{"compound": "clean Ru(0001) surface", "system": "reaction [C6H17N2Si]* + HfI4 → I* + [C6H17N2Si]HfI3* at a full inhibitor layer of bis(dimethylamino)dimethylsilane (bound by SiMe2(NMe2)2 → SiC6H17N2* + ½ H2; 1.9 per nm²), lateral cell area 1.57 nm², under 10 Pa of gas", "method": "transition-state theory on rev-vdW-DF2//r2SCAN+rVV10", "remark": "not checked against measurements; a higher saddle may lie on the way; an unconfirmed saddle; the product can fall back, so it assumes a further step that takes 1 s; with estimated vibrations", "log10 of the net rate per site in s⁻¹ at 150 °C, for this reaction in the absence of competing ones": -4.5, "log10 of the net rate per site in s⁻¹ at 250 °C, for this reaction in the absence of competing ones": -4.7, "log10 of the net rate per site in s⁻¹ at 350 °C, for this reaction in the absence of competing ones": -6.2}
{"compound": "a-Al2O3 with an OH site density of 7.2 sites/nm²", "system": "reaction O-H* + MoOCl4 → O-MoOCl3* + HCl, lateral cell area 1.11 nm², under 10 Pa of gas", "method": "transition-state theory on r2SCAN+rVV10", "remark": "this method missed its lab check on sticking probabilities; includes a surface proton's move; one patch of a glass that a learned potential made; other bonds change too; the slab has a lower form", "log10 of the net rate per site in s⁻¹ at 150 °C, for this reaction in the absence of competing ones": 4.2, "log10 of the net rate per site in s⁻¹ at 250 °C, for this reaction in the absence of competing ones": 4.2, "log10 of the net rate per site in s⁻¹ at 350 °C, for this reaction in the absence of competing ones": 4.1, "log10 of the net rate per site in s⁻¹ at 450 °C, for this reaction in the absence of competing ones": 4.1}
{"compound": "a-SiO2 with an OH site density of 4.1 sites/nm²", "system": "reaction O-H* + HfCp(NMe2)3 → O-Hf(C5H5)(NMe2)2* + HNMe2 (HfCp(NMe2)3 = (cyclopentadienyl)tris(dimethylamido)hafnium) at a full inhibitor layer of methanesulfonic acid (bound by MeSO3H + OH* → CH3SO3* + H2O; 3.4 per nm²), lateral cell area 1.45 nm², under 10 Pa of gas", "method": "transition-state theory on ωB97M-V//r2SCAN+rVV10", "remark": "not checked against measurements; a spectator ligand has slipped on or left its metal; from a constrained structure, not a true saddle; one patch of a glass that a learned potential made; the slab has a lower form; with estimated vibrations", "log10 of the net rate per site in s⁻¹ at 150 °C, for this reaction in the absence of competing ones": -19.2, "log10 of the net rate per site in s⁻¹ at 250 °C, for this reaction in the absence of competing ones": -16.5, "log10 of the net rate per site in s⁻¹ at 350 °C, for this reaction in the absence of competing ones": -14.6}
{"compound": "β-Si3N4(0001) with 6.0 × 10¹⁴ cm⁻² OH and 6.0 × 10¹⁴ cm⁻² NH", "system": "reaction C4H12NSi* + H2O → C4H13NOSi + H* at a full inhibitor layer of bis(dimethylamino)dimethylsilane (bound by SiMe2(NMe2)2 + H* → SiC4H12N* + C2H7N; 2.0 per nm²), lateral cell area 1.50 nm², under 10 Pa of gas", "method": "transition-state theory on optB88-vdW//r2SCAN+rVV10", "remark": "r2SCAN+rVV10 missed its lab check on layers' densities and losses; the slab has a lower form", "log10 of the net rate per site in s⁻¹ at 150 °C, for this reaction in the absence of competing ones": -13.5, "log10 of the net rate per site in s⁻¹ at 250 °C, for this reaction in the absence of competing ones": -11.1, "log10 of the net rate per site in s⁻¹ at 350 °C, for this reaction in the absence of competing ones": -9.4, "log10 of the net rate per site in s⁻¹ at 450 °C, for this reaction in the absence of competing ones": -8.2}
{"compound": "clean Mo(110) surface", "system": "reaction Mo(MeCp)(CO)2(NO) → O* + C8H7MoNO2* (Mo(MeCp)(CO)2(NO) = dicarbonyl(methylcyclopentadienyl)(nitrosyl)molybdenum) at a full inhibitor layer of acetylacetone (enol) (bound by Hacac → C5H7O2* + ½ H2; 3.3 per nm²), less one molecule per cell,, lateral cell area 1.54 nm², under 10 Pa of gas", "method": "transition-state theory on rev-vdW-DF2//r2SCAN+rVV10", "remark": "not checked against measurements; a spectator ligand has slipped on or left its metal; from a constrained structure, not a true saddle; with estimated vibrations", "log10 of the net rate per site in s⁻¹ at 150 °C, for this reaction in the absence of competing ones": 2.9, "log10 of the net rate per site in s⁻¹ at 250 °C, for this reaction in the absence of competing ones": 1.5, "log10 of the net rate per site in s⁻¹ at 350 °C, for this reaction in the absence of competing ones": 0.6}
{"compound": "a-HfO2 with an OH site density of 6.7 sites/nm²", "system": "reaction Hf(NMe2)4 → HfC8H24N4(H)* (in which the surface's O-H bond parts, with what it took from the surface in brackets; Hf(NMe2)4 = tetrakis(dimethylamido)hafnium) at a full inhibitor layer of acetylacetone (enol) (bound by Hacac + OH* → C5H7O2* + H2O; 3.3 per nm²), less one molecule per cell,, lateral cell area 1.19 nm², under 10 Pa of gas", "method": "transition-state theory on optB88-vdW//r2SCAN+rVV10", "remark": "not checked against measurements; from a constrained structure, not a true saddle; one patch of a glass that a learned potential made; the product can fall back, so it assumes a further step that takes 1 s; the top may be a constrained point on the way into the layer; with estimated vibrations", "log10 of the net rate per site in s⁻¹ at 150 °C, for this reaction in the absence of competing ones": -11.4, "log10 of the net rate per site in s⁻¹ at 250 °C, for this reaction in the absence of competing ones": -13.2, "log10 of the net rate per site in s⁻¹ at 350 °C, for this reaction in the absence of competing ones": -14.4}
{"compound": "clean TiN(100) surface", "system": "reaction RuO4 → RuO3* + O* at a full inhibitor layer of trichloro(propyl)silane (bound by Si(nPr)Cl3 → SiC3H7Cl2* + Cl*; 1.7 per nm²), lateral cell area 1.78 nm², under 10 Pa of gas", "method": "transition-state theory on r2SCAN+rVV10", "remark": "not checked against measurements; its electronic state is in doubt; the product can fall back, so it assumes a further step that takes 1 s; with estimated vibrations", "log10 of the net rate per site in s⁻¹ at 150 °C, for this reaction in the absence of competing ones": -15.5, "log10 of the net rate per site in s⁻¹ at 250 °C, for this reaction in the absence of competing ones": -12.3, "log10 of the net rate per site in s⁻¹ at 350 °C, for this reaction in the absence of competing ones": -10.2}
{"compound": "bare W(110)", "system": "reaction HfCp(NMe2)3 → C11H22HfN3* + H* (by C-H scission; HfCp(NMe2)3 = (cyclopentadienyl)tris(dimethylamido)hafnium) at a full inhibitor layer of 3-hexyne (bound by hexyne → C6H9* + ½ H2; 3.4 per nm²), less one molecule per cell,, 1.48 nm² cell, gas at 10 Pa", "method": "transition-state theory on r2SCAN+rVV10", "remark": "not checked against measurements; assumes that the H is carried off; with estimated vibrations", "log10 of the net rate per site in s⁻¹ at 150 °C, for this reaction in the absence of competing ones": -2.6, "log10 of the net rate per site in s⁻¹ at 250 °C, for this reaction in the absence of competing ones": -3.4, "log10 of the net rate per site in s⁻¹ at 350 °C, for this reaction in the absence of competing ones": -4.0}